Simulation summary

Si(100)(2×1)-H, one H atop each dimer atom, etch step (*O)2(*SiH)SiH + HCl(g) → (*O)2SiHCl + *SiH2 (HCl breaking the Si-Si dimer bond; O inserted in two of its back bonds), 1.18 nm^2 surface supercell by ωB97M-V//r2SCAN+rVV10 (remark: not checked against measurements) -> binding energy of the reactant on the surface before reaction (negative if bound) -0.12 eV, energy change from the separated reactants to the product -1.60 eV
4H-SiC(0001), with one H on each top Si atom, reaction Si-H* + SiMe3(NMe2) → Si-SiMe3* + HNMe2 (ligand exchange on a hydrogen-ended surface), 0.98 nm² cell by ωB97M-V//r2SCAN+rVV10 with a CCSD(T) cluster correction (remark: not checked against measurements; on the hexagonally stacked one of this polytype's two terraces) -> pre-reaction adsorption energy, negative when bound -0.52 eV, energy of reaction between isolated reactants and isolated products 0.71 eV, reaction energy to the adsorbed product state, referenced to the separated reactants, before desorption 0.36 eV, desorption energy of the gaseous product 0.35 eV
H-terminated Ge(110) (one H per surface Ge atom), etch step (*Ge)(*GeH)2GeH + H2O(g) → (*Ge)(*GeH)GeH(OH) + *GeH2 (H2O breaking the Ge-Ge chain bond), supercell cross-section 1.36 nm² by rev-vdW-DF2//r2SCAN+rVV10 (remark: not checked against measurements) -> initial-state adsorption energy Ead (negative for binding) -0.13 eV, E_rxn (product minus isolated reactants) 0.97 eV
silanol-terminated SiO2(101) in the α-cristobalite structure, αOH = 4.9 OH/nm² (single silanols only), reaction O-AlMe(OiPr)* + H → O-Al(OiPr)* + CH4 (ligand's removal by a hydrogen atom; following O-H* + AlMe2(OiPr) → O-AlMe(OiPr)* + CH4; the grafted Al is bonded to one O and one OH of the surface), periodic surface cell, 1.63 nm² by HSE06-D3(BJ)//r2SCAN+rVV10 (remark: not checked against measurements) -> pre-reaction adsorption energy, negative when bound 0.03 eV, energy of reaction between isolated reactants and isolated products -0.80 eV, reaction energy to the adsorbed product state, referenced to the separated reactants, before desorption -1.04 eV, desorption energy of the gaseous product 0.24 eV